Simulation summary

At the r2SCAN+SOC level, a neutral Bi interstitial in CoCuSnBi (P3m1) (36-atom cell, from the pure elements) (remark: doubtful: it includes the strain energy of another functional's geometry) shows a formation enthalpy of 2.52 eV.
According to rev-vdW-DF2, a neutral Y vacancy in rhombohedral CuRh3Y2 (R-3m, #166) (supercell size: 24 atoms, reference: pure elements) (remark: doubtful: it includes the strain energy of another functional's geometry) has a formation enthalpy of 2.43 eV.
According to DFT (LDA), neutral antisite Mg on the Pb sublattice (site 1 of 3) in rhombohedral Pb3MgS3Se (R3m, #160) (supercell size: 32 atoms, reference: pure elements) (remark: doubtful: it includes the strain energy of another functional's geometry) has a formation enthalpy of -1.09 eV.
At the hybrid DFT (HSE06) level, neutral antisite Cu on the Nb sublattice (3-fold site) in trigonal CuNb2CS2 (P3m1, #156) (supercell size: 24 atoms, reference: pure elements) (remark: doubtful: it includes the strain energy of another functional's geometry) shows a formation enthalpy of 3.96 eV.